- MgLi3 (Pm-3m), Hg incorporated on the Li sublattice, site fraction 1/24: LDA (remark: doubtful) energy of substitution -1.22 eV
- CaCuO2 (P4/mmm), Hf substituting for Ca, 1 in 8: r²SCAN+rVV10 (remark: doubtful) energy of substitution -1.76 eV
- Sr2ScPd7P3 (I-4m2), Ba incorporated on the Sr sublattice, site fraction 1/4: OFR2 (remark: doubtful: it includes the strain energy of another functional's geometry) energy of substitution 0.42 eV
- eulytine (bismuth orthosilicate), Be incorporated on the Si sublattice, site fraction 1/6: r²SCAN+rVV10 energy of substitution 5.96 eV
- TiMnAl2 (P4/mmm), Re substituting for Mn, 1 in 8: BEEF-vdW (remark: doubtful: it includes the strain energy of another functional's geometry) energy of substitution 0.53 eV
- magnesium aluminate (Cmcm), Se incorporated on the O sublattice (next to 2 Al and 2 Mg), site fraction 1/40: BEEF-vdW energy of substitution 7.86 eV
- TiCrN2 (P-3m1), In substituting for Cr (site 2 of 2), 1 in 12: HSE06 (remark: not the ground state) energy of substitution 2.74 eV
- CoNi2Cu2Al5 (P4mm), Zn substituting for Al (next to 6 Al, 4 Co and 4 Cu), 1 in 20: MACE-MPA-0 (machine-learned potential) energy of substitution 0.66 eV
- Fe3O4 (Amm2), Cu substituting for Fe (site 1 of 2), 1 in 18: HSE06 (remark: doubtful: it includes the strain energy of another functional's geometry) energy of substitution 1.02 eV
- ordered Pb2SnSe2.5Te0.5 (P3m1), Sb incorporated on the Pb sublattice (site 1 of 4), site fraction 1/12: LDA (remark: doubtful: it includes the strain energy of another functional's geometry) energy of substitution 1.08 eV
- monazite lanthanum chromate(V), N incorporated on the O sublattice (site 1 of 4), site fraction 1/16: PBEsol energy of substitution 2.75 eV
- TiMo3S4Se4 (P3m1), P substituting for S (site 1 of 4), 1 in 16: rVV10 energy of substitution 1.51 eV
- ilmenite cadmium metastannate, Ru incorporated on the Cd sublattice, site fraction 1/8: PET-OMat-S (machine-learned potential) energy of substitution 2.83 eV
- Sr2Pd4GeAs3 (C222), Ba incorporated on the Sr sublattice, site fraction 1/6: HSE06 (remark: doubtful: it includes the strain energy of another functional's geometry) energy of substitution 0.05 eV
- Ta2AlC MAX phase (P63/mmc), Ni substituting for Al, 1 in 8: HSE06 energy of substitution 1.29 eV
- NiAs-type aluminum arsenide, Si incorporated on the Al sublattice, site fraction 1/18: r2SCAN energy of substitution 1.22 eV
- ordered MgZr0.5Ti0.5O3 (P4mm), Ta incorporated on the Ti sublattice, site fraction 1/4: r2SCAN energy of substitution 1.52 eV
- Cu2I3 (Cc), Ag incorporated on the Cu sublattice (site 2 of 2), site fraction 1/12: HSE06 energy of substitution 0.13 eV
- AuCuIn (I4mm), Zn incorporated on the Cu sublattice, site fraction 1/9: rMS-RPBEl (remark: doubtful: it includes the strain energy of another functional's geometry) energy of substitution -0.10 eV
- magnesium germanium nitride (I-42d), As incorporated on the N sublattice, site fraction 1/20: PET-OMat-S (machine-learned potential) energy of substitution 2.92 eV
- LiPd2 (Fd-3m), Cu substituting for Li, 1 in 8: PET-OMat-S (machine-learned potential) energy of substitution 1.56 eV
- In2GaP3 (Pmn21), Ge substituting for Ga, 1 in 4: MS0 (remark: doubtful: it includes the strain energy of another functional's geometry) energy of substitution 1.54 eV
- Mn7Fe9 (Pm-3m), Cu incorporated on the Fe sublattice (next to 8 Fe), site fraction 1/18: SevenNet-l3i5 (machine-learned potential) energy of substitution 0.80 eV
- SrIr2P2 (P32), Ru incorporated on the Ir sublattice (site 1 of 2), site fraction 1/18: r2SCAN energy of substitution 0.30 eV